Computed values

According to HSE06, a triclinic BaAs2Te2Se6(110) slab (P-1) (13.0 Å thick) has a surface energy γ of 0.10 J/m2.
According to optPBE-vdW, a tetragonal CeAgAs2(100) slab (P4/nmm) (4.0 Å thick) (remark: doubtful: it includes the strain energy of another functional's geometry) has a surface energy γ of 1.09 J/m2.
According to r²SCAN+rVV10, the (11-20) surface of InMnVF6 (P312) (11.0 Å film) (remark: doubtful: it includes the strain energy of another functional's geometry) has a surface energy γ of 0.41 J/m2.
According to LDA, the (100) surface of Sn4GeTe5 (I4) (19.7 Å film) (remark: doubtful: it includes the strain energy of another functional's geometry) has a surface energy γ of 0.37 J/m2.
At the EAM (force field) level, a rhombohedral Au7Ag6(10-11) slab (R-3m) (9.3 Å thick) shows a surface energy γ of 0.90 J/m2.
At the r²SCAN+SOC level, an orthorhombic MgZn2Se2Te(100) slab (Imm2) (8.3 Å thick) (remark: doubtful: it includes the strain energy of another functional's geometry) shows a surface energy γ of 0.34 J/m2.
According to HSE06, a hexagonal V2GaC(11-20) slab (P63/mmc) (7.3 Å thick) (remark: doubtful: it includes the strain energy of another functional's geometry) has a surface energy γ of 2.81 J/m2.
At the r2SCAN level, a monoclinic TiV4Cr(010) slab (C2/m) (8.3 Å thick) shows a surface energy γ of 2.43 J/m2.
According to PET-OMat-S (machine-learned potential), the (110) surface of TiTa2NbC4 (P4/mmm) (8.8 Å film) has a surface energy γ of 1.24 J/m2.
At the HSE06 level, a hexagonal LaPtBi(11-20) slab (P63mc) (9.4 Å thick) (remark: doubtful: it includes the strain energy of another functional's geometry) shows a surface energy γ of 0.88 J/m2.
At the HISS level, a triclinic K2MnHgCl6(110) slab (P-1) (7.2 Å thick) (remark: not the ground state; doubtful: it includes the strain energy of another functional's geometry) shows a surface energy γ of 0.06 J/m2.
At the TM level, a Rh2O3(II)-type Ga2O3(010) slab (7.5 Å thick) (remark: doubtful: it includes the strain energy of another functional's geometry) shows a surface energy γ of 1.78 J/m2.
According to r2SCAN, an orthorhombic YScIr(001) slab (Pnma) (12.8 Å thick) has a surface energy γ of 1.20 J/m2.
According to PET-OMat-S (machine-learned potential), a tetragonal RhPt2Zn(100) slab (I4/mmm) (7.7 Å thick) has a surface energy γ of 1.76 J/m2.
According to HSE06, the (110) surface of Tl2HgBr4 (C2/m) (8.4 Å film) has a surface energy γ of 0.05 J/m2.
At the SevenNet-0 (machine-learned potential) level, a monoclinic BaAuO2(110) slab (C2/m) (14.7 Å thick) shows a surface energy γ of 0.56 J/m2.